r2SCAN+rVV10 predicts that the etch step (*Si)2Ge(OH)2 + H2O(g) → (*Si)Ge(OH)3 + *SiH (H2O breaking the Ge-Si back bond; once the site has reacted with 1 H2O) on Si0.5Ge0.5(100)-2×1 with one H saturating the dangling bond of each dimer atom (cleavage of the 2.41 Å bond of the Ge initially coordinated by O at 1.79 and 1.80 Å and Si at 2.40 and 2.41 Å, cell area 1.22 nm²) (remark: its k-points omit Γ, so the gap may be too wide; one random arrangement of the alloy) has an E_HOMO − E_vac of the slab before reaction of -5.09 eV and an E_LUMO (slab, before reaction, vs. vacuum) of -3.40 eV.
r2SCAN-D4//ωB97X-D3(BJ) predicts that the gas-phase dissociative electron attachment e⁻ + GeHFCl2 → GeHCl2⁻ + F (remark: not checked against measurements) has a reaction threshold energy from thermochemistry at 0 K of 2.28 eV.
r2SCAN+rVV10 with HSE06 band edges predicts that Si on Se's site in cristobalite-like GeSe2 (I-42d) (remark: a charge may not be stable) has a no-phonon line energy for hole trapping by the defect in charge state -1 of 1.43 eV, a reorganisation energy λ for hole capture by a centre of charge -1 of 0.47 eV, a ⟨ħω⟩ (h⁺ capture, initial q = -1) of 15 meV, a classical hole capture barrier (q = -1) of 0.50 eV and a PL FWHM (300 K, hole capture, initial charge -1) of 0.37 eV.
rev-vdW-DF2 predicts that SiH2I2 on clean CoSi2(111) with a Si-Co-Si trilayer termination (coverage 0.91 × 10¹⁴ cm⁻², molecular state) (remark: not checked against measurements; at best metastable, as a reacted form is lower in r2SCAN+rVV10) has an adsorption energy, defined as E(adsorbate/surface) − E(surface) − E(free adsorbate) of -0.53 eV.